Computed values

| formula | symmetry | case | method | remark | result |
|---|---|---|---|---|---|
| scandium indium gallium nitride Sc2In3GaN6 | No. 8 | +2.4% biaxial strain in the (001) plane | PET-MAD-S 1.6 (machine-learned potential) | - | strain energy 13.23 meV/atom; average in-plane stress (σxx + σyy)/2 (tensile > 0) 6.019 GPa |
| Pb2HfTiO6 | Pmm2 | +0.5% biaxial strain in the (100) plane | SevenNet-0+D3(BJ) (machine-learned potential) | - | strain energy 0.451 meV/atom; average in-plane stress (σxx + σyy)/2 (tensile > 0) 1.042 GPa |
| zirconium platinum sulfide ZrPtS4 | No. 10 | +1.5% biaxial strain in the (100) plane | PET-OMAD-S+D3(BJ) (machine-learned potential) | - | strain energy 3.575 meV/atom; average in-plane stress (σxx + σyy)/2 (tensile > 0) 1.999 GPa |
| Ga2In2SeTe3 | No. 42 | +3% uniaxial strain along [010] | SevenNet-l3i5 (machine-learned potential) | - | strain energy 2.196 meV/atom; stress along the uniaxial loading direction (positive for tension) 0.748 GPa |
| TiZrS2Se2 | - | two-dimensional (2D) nanosheet, +2% uniaxial strain along a shortest lattice vector, other dimensions held | DFT (PBE) | - | strain energy 2.790 meV/atom; uniaxial stress (tension positive) 1.272 N/m |
| Ge3Si3N8 | No. 6 | -2% biaxial strain in the (010) plane | DFT (PBEsol) | doubtful | strain energy 14.42 meV/atom |
| cadmium gallium sulfide CdGa2S4 | No. 227 | -2.4% uniaxial strain along [001] | DFT (r2SCAN) | - | strain energy 1.131 meV/atom; stress along the uniaxial loading direction (positive for tension) -0.717 GPa |
| strontium manganese oxide Sr2Mn2O5 | No. 55 | +1.5% biaxial strain in the (010) plane, other dimensions held | MACE-MPA-0 (machine-learned potential) | not the ground state | strain energy 3.943 meV/atom; average in-plane stress (σxx + σyy)/2 (tensile > 0) 3.067 GPa |
| Al4In2NP5 | No. 8 | +1.5% uniaxial strain along [100], other dimensions held | PET-OMat-S (machine-learned potential) | - | strain energy 2.076 meV/atom; stress along the uniaxial loading direction (positive for tension) 2.158 GPa |
| tantalum niobium carbide TaNb6C7 | No. 166 | +2% uniaxial strain along [11-20] | PET-MAD-S 1.6 (machine-learned potential) | - | strain energy 3.141 meV/atom; stress along the uniaxial loading direction (positive for tension) 4.730 GPa |
| CdZnSSe | P3m1 | +2% biaxial strain in the (0001) plane | CHGNet 0.3.0 (machine-learned potential) | - | strain energy 4.659 meV/atom; average in-plane stress (σxx + σyy)/2 (tensile > 0) 1.451 GPa |
| dolomite MgCaC2O6 | No. 148 | -2.4% biaxial strain in the (0001) plane | r2SCAN+rVV10 | - | strain energy 8.958 meV/atom; average in-plane stress (σxx + σyy)/2 (tensile > 0) -5.562 GPa |